According to r2SCAN+U+rVV10, Mn(BF4)F (No. 82) has a ΔHf of -3.02 eV atom⁻¹.
According to r2SCANh, sodium chromium molybdenum sulfide (Na2CrMoS4) (No. 156) has a volume per atom of 18.4 Å3/atom.
At the a study of an altermagnet's splitting in HSE06 (with r2SCAN+U's k-mesh correction) level, V2SbO6 (No. 136) (remark: from a coarse k-mesh) shows a mean altermagnetic spin-splitting energy calculated with the HSE06 hybrid functional of 0.020 eV.
According to r2SCAN+rVV10, rubidium silver iron chloride (Rb2AgFeCl6) (No. 166) has a ΔHf of -1.57 eV atom⁻¹.
At the r²SCAN level, cesium thallium hafnium oxide (CsTlHfO3) (No. 40) shows a volume per atom of 20.2 Å3/atom.
At the r²SCAN level, rubidium strontium hafnium oxide (Rb2SrHfO4) (No. 13) shows a r2SCAN high-frequency relative permittivity of 3.39.
At the r²SCAN level, Sr2CrRuO6 (C2/m) shows a ΔHf of -2.43 eV atom⁻¹.
At the r²SCAN level, calcium cerium oxide (CaCeO3) (No. 62) shows a modulus of rigidity of 54 GPa and a Young's modulus (Y) of 142 GPa.
According to DFT-LDA, BaGdThAs3 (P3m1) (compare: mixture) has a volume in the local-density approximation of 27.90 Å3/atom, an E_f (LDA) of -1.364 eV atom⁻¹ and a maximum local magnetic moment (LDA) of 6.91 μ_B.
Measurements on BaCoFe6O11 (R-3m) find a saturation moment per atom of 0.258 μB (Y-type hexaferrite). At the r2SCAN+U level, Co2Y hexaferrite (BaCoFe6O11) shows a net magnetization of 0.37 Bohr magnetons per atom.
According to r2SCAN+rVV10, radium barium silver phosphide (Ra2BaAg3P3) (No. 189) has a computed energy band gap of 0.22 eV.
At the HSE level, copper indium iodide (CuInI2) (No. 140) shows a computed energy band gap of 0.69 eV.
At the r2SCAN+U level, Mn2I3Cl (C2) shows a net magnetization of 0.00 Bohr magnetons per atom.
According to r2SCAN+rVV10, RbKO (F-43m) has a net magnetization of 0.00 Bohr magnetons per atom.
According to r²SCAN, potassium barium vanadium arsenide (K3Ba3VAs4) (No. 186) has a net magnetization of 0.18 Bohr magnetons per atom.
At the r2SCAN+U level, zinc iron indium oxide (Zn3FeInO6) (No. 160) shows a ΔHf of -1.75 eV atom⁻¹.